| Compound | System | Theory | Remark | Stable charge across the gap of Si [e] |
|---|---|---|---|---|
| O vacancy near an interface of the ZrO2/SiO2/Si(001) stack | 1.0 Å into amorphous ZrO2 from interface 3 (the second SiO2/ZrO2 interface), site bonded to 1 Si + 2 Zr | DFT (r2SCAN) | one site in one model; shallow levels aren't counted | 0.00 |
| Si3N4/Si(111) interface with a nearby nitrogen vacancy | distance to interface 1 = 4.5 Å, in a-Si3N4, Si coordination number 3 | DFT (r2SCAN) | one site in one model; shallow levels aren't counted | -1 |
| a Si dangling bond (backed by three O) with added Br near the interface of SiO2 on Si(110) | 4.3 Å into the amorphous SiO2 from interface 2 | DFT (r2SCAN) | one site in one model; shallow levels aren't counted; a lower structure may be missing | 0.00 |
| interstitial H near the interface of HfO2/SiO2 on Si(001) | first SiO2/HfO2 interface (no. 2), 4.8 Å into the amorphous HfO2, 1 O bonding in the +1 charge state, 3 Hf bonding in the -1 charge state | DFT (r2SCAN) | one site in one model; shallow levels aren't counted | -1 |
| near-interface O interstitial in HfO2/Si(001) | 7.8 Å into the Si from interface 2, the lower (001) face of Si against HfO2, bonded to 2 Si at charge 0 | hybrid DFT (HSE06) | one site in one model; shallow levels aren't counted | 0.00 |
| C_Si in the vicinity of the Si4O5N2/Si(001) interface | at a depth of 1.5 Å in amorphous Si4O5N2 from interface 2, with 1 N and 3 O nearest neighbors | DFT (r2SCAN) | one site in one model; shallow levels aren't counted | 0.00 |
| O vacancy near an interface of the Hf0.5Zr0.5O2/SiO2/Si(001) stack | 2.7 Å into the amorphous Hf0.5Zr0.5O2 from interface 2, the first interface of SiO2 with Hf0.5Zr0.5O2, at a site bonded to 1 Hf + 2 Zr | TASK | one site in one model; shallow levels aren't counted; includes a wider rearrangement of the stack; a lower structure may be missing | 2 |